HSE06 run on Ca₄GeTe₃S₂ (P1) (remark: doubtful: two programs disagree under PBEsol) finished: refractive index at 589 nm = 2.757
r²SCAN run on CaSb (P6₃/mmc) (remark: doubtful) finished: refractive index at 589 nm = 2.244, 589 nm extinction coefficient = 0.733
PBEsol run on ZrO₂ (Pnma) (remark: doubtful: two programs disagree under PBEsol) finished: refractive index at 589 nm = 2.180; vs expt.: ZrO2 (phase not stated): refractive index = 2.1 (at 633 nm)
r²SCAN run on Ag₂SbAsSe₂ (Pmn2₁) (remark: doubtful) finished: refractive index at 589 nm = 3.516
HSE06 run on Ca4GeTe5 (I4) (remark: doubtful: two programs disagree under PBEsol) finished: refractive index at 589 nm = 3.024
r²SCAN run on post-perovskite IrCaO₃ finished: refractive index at 589 nm = 2.565, 589 nm extinction coefficient = 0.063, refractive index at 193 nm = 2.315
PBEsol run on AgAsSe (Pnma) (remark: doubtful) finished: refractive index at 589 nm = 3.539
r2SCAN+rVV10 run on Se₂O (C2) (remark: doubtful) finished: refractive index at 589 nm = 4.128
PBEsol run on YCu4AlGa (I-4m2) (remark: doubtful) finished: refractive index at 589 nm = 3.342, 589 nm extinction coefficient = 3.328
r²SCAN run on Hf₂As (P4/nmm) finished: refractive index at 589 nm = 3.142, refractive index at 193 nm = 1.898, 193 nm extinction coefficient = 2.374
PBEsol run on CuFe₂Ti₃ (P4/mmm) (remark: doubtful: two programs disagree under PBEsol) finished: refractive index at 589 nm = 3.983, 193 nm extinction coefficient = 2.277
PBEsol run on Pb₂Sn₂Ir (Pnc2) (remark: doubtful) finished: refractive index at 589 nm = 3.413, 589 nm extinction coefficient = 4.171